First-principles data

Q: What does PBEsol give for CuS3Sb (space group #148) (carriers: holes, per-atom: 0.05)?
A: The superconducting temperature with 0.05 holes per atom is 0.0 K, the superconducting temperature by anisotropic theory with 0.05 holes per atom is 0.0 K, the electron-phonon coupling λ with 0.05 holes per atom is 0.20 and the logarithmic mean energy of the phonons that couple with 0.05 holes per atom is 13.5 meV.

Task: estimate the PBEsol result for BCu2GaS4 (space group #82) (carriers: holes, per-atom: 0.05).
Answer: superconducting temperature with 0.05 holes per atom 0.0 K, superconducting temperature by anisotropic theory with 0.05 holes per atom 0.0 K, electron-phonon coupling λ with 0.05 holes per atom 0.22 and logarithmic mean energy of the phonons that couple with 0.05 holes per atom 21.9 meV